First-principles data

At the linear response in r²SCAN level, Sc2Zr2N3 [C2/m] shows an electron-phonon coupling parameter λel-ph of 0.32. According to linear response in r²SCAN, TiVC2 [R-3m] has an electron-phonon coupling parameter λel-ph of 0.57. At the linear response in r²SCAN level, La3S4 [I-43d] shows an electron-phonon coupling parameter λel-ph of 1.61. At the linear response in r²SCAN level, Ca5Cu2 [C2/c] shows an electron-phonon coupling parameter λel-ph of 0.27. At the linear response in r²SCAN level, Y6CN2 [C2/m] shows an electron-phonon coupling parameter λel-ph of 0.31. According to linear response in r²SCAN, Ti8C3N4 [R-3m] (spin-orbit: if heavy) has an electron-phonon coupling parameter λel-ph of 0.29. At the linear response in r²SCAN level, Ca5Al9 [R-3m] shows an electron-phonon coupling parameter λel-ph of 0.33. According to linear response in r²SCAN, beta-divanadium nitride has an electron-phonon coupling parameter λel-ph of 0.45. At the linear response in r²SCAN level, γ''-NbNi3 [I4/mmm] shows an electron-phonon coupling parameter λel-ph of 0.18. At the linear response in r²SCAN level, InZr3N2 [P63/mmc] shows an electron-phonon coupling parameter λel-ph of 0.69. According to linear response in r²SCAN, Pr4As3Se [Cmmm] has an electron-phonon coupling parameter λel-ph of 0.21. According to linear response in PBEsol, Sr2Ag5Ga5 [Pmmm] has an electron-phonon coupling parameter λel-ph of 0.62. At the linear response in r²SCAN level, La5As4S [Immm] shows an electron-phonon coupling parameter λel-ph of 0.18. According to linear response in r²SCAN, LiSc3Ru2 [P4/mmm] has an electron-phonon coupling parameter λel-ph of 0.22. According to linear response in r²SCAN, La2ZnSb4 [P-4m2] has an electron-phonon coupling parameter λel-ph of 0.38. According to linear response in r²SCAN, Ho3N2Se [P63/mmc] has an electron-phonon coupling parameter λel-ph of 0.25. At the linear response in r²SCAN level, Sr2Pt4In3 [Cmce] shows an electron-phonon coupling parameter λel-ph of 0.43. According to linear response in r²SCAN, MoZn3 [Pm-3m] has an electron-phonon coupling parameter λel-ph of 0.11. At the linear response in PBEsol level, Ti2CH [R-3m] shows an electron-phonon coupling parameter λel-ph of 0.51. At the linear response in r²SCAN level, Zr6Ti12O [R-3m] shows an electron-phonon coupling parameter λel-ph of 0.636. At the linear response in r²SCAN level, Ca8Mg [I4/mmm] shows an electron-phonon coupling parameter λel-ph of 0.16. At the linear response in r²SCAN level, In3Se4 [R-3m] shows an electron-phonon coupling parameter λel-ph of 0.72. At the linear response in PBEsol level, LaMoGe3 [P63/mmc] shows an electron-phonon coupling parameter λel-ph of 0.42. According to linear response in r²SCAN, Ti3ZnC2 MAX phase has an electron-phonon coupling parameter λel-ph of 0.29.